[r2SCAN+U] SrBiCoSbO6 (space group R3): formation energy per atom = -1.83 eV atom⁻¹
[r2SCAN+rVV10] Rh3V2O10 (space group P21/c): formation energy per atom = -1.71 eV atom⁻¹
[r²SCAN] Li5MgAl3TiF20 (space group No. 35): formation energy per atom = -3.63 eV atom⁻¹
[r²SCAN] Sc2Fe3Si3 (space group P21/m): formation energy per atom = -0.46 eV atom⁻¹
[GGA-PBEsol] intermetallic Co2Rh4Be3Al2 (space group No. 139): formation energy per atom = -0.65 eV atom⁻¹
[r²SCAN] calcium tungsten sulfide CaWS4 (space group No. 88): formation energy per atom = -1.06 eV atom⁻¹
[r2SCAN+U] zirconium vanadium oxide ZrV2O5 (space group No. 63): formation energy per atom = -2.72 eV atom⁻¹
[GGA-PBEsol] intermetallic MgV2Pd2 (space group No. 139): formation energy per atom = -0.29 eV atom⁻¹
[r²SCAN] barium manganese selenide BaMn3Se4 (space group No. 215): formation energy per atom = -1.12 eV atom⁻¹
[r2SCAN+rVV10] mazorite (barium phosphate): formation energy per atom = -3.22 eV atom⁻¹ [observed: formation enthalpy = -998 kcal/mol, or -3.329 eV/atom (298 K)]
[LAK] Sr2Mg3ZnP4 (space group P3m1): formation energy per atom = -1.05 eV atom⁻¹
[r²SCAN] radium ruthenium oxide RaRuO3 (space group No. 221): formation energy per atom = -1.90 eV atom⁻¹
[r2SCAN+rVV10] tin molybdenum telluride Sn2MoTe5 (space group No. 2): formation energy per atom = -0.10 eV atom⁻¹
[r2SCAN+U+rVV10] LiCr5Si8O24 (space group No. 5): formation energy per atom = -2.77 eV atom⁻¹
[r²SCAN] B1 zirconium carbide: formation energy per atom = -1.00 eV atom⁻¹ [observed: formation enthalpy = -201.1 kJ/mol (298 K)]
[r²SCAN] nickel palladium antimonide Ni2Pd7Sb (space group No. 129): formation energy per atom = -0.14 eV atom⁻¹
[r²SCAN] cobalt gallium germanide Co2GaGe (space group No. 225): formation energy per atom = -0.06 eV atom⁻¹
[r2SCAN+rVV10] hexagonal germanium dioxide: formation energy per atom = -1.80 eV atom⁻¹ [observed: formation enthalpy = -557.82 kJ/mol (hexagonal, 298 K)]
[r²SCAN] strontium yttrium oxide Sr2YO3 (space group No. 71): formation energy per atom = -2.92 eV atom⁻¹
[r2SCAN+U] CoCO3 (space group R-3c): formation energy per atom = -1.52 eV atom⁻¹ [observed: formation enthalpy = -713 kJ/mol (298 K)]
[r²SCAN] Sc7Ni3P3S5 (space group Pmm2): formation energy per atom = -1.72 eV atom⁻¹
[r²SCAN] intermetallic MnFeGa2 (space group No. 123): formation energy per atom = -0.16 eV atom⁻¹
[r²SCAN] intermetallic MnRu (space group No. 187): formation energy per atom = -0.03 eV atom⁻¹
[r2SCAN+rVV10] intermetallic SrAu (space group No. 221): formation energy per atom = -0.73 eV atom⁻¹
[HSE] Al4GeO8 (space group No. 12): formation energy per atom = -2.81 eV atom⁻¹
[r²SCAN] Ba2AgSbO5 (space group Cmcm): formation energy per atom = -2.08 eV atom⁻¹
[r²SCAN] Mn2RhCu4 (space group Cmmm): formation energy per atom = -0.14 eV atom⁻¹
[HSE06+D3] cobalt gallium vanadium telluride CoGa2VTe6 (space group No. 164): formation energy per atom = -0.38 eV atom⁻¹
[r2SCAN+U] Ni7Fe22O40 (space group P2): formation energy per atom = -1.61 eV atom⁻¹
[GGA-PBEsol] ScTi4CoPd14 (space group P4/mmm): formation energy per atom = -0.66 eV atom⁻¹
[r²SCAN] YMgScZrO6 (space group No. 146): formation energy per atom = -3.59 eV atom⁻¹
[r²SCAN] BCN (space group P2/m): formation energy per atom = -0.75 eV atom⁻¹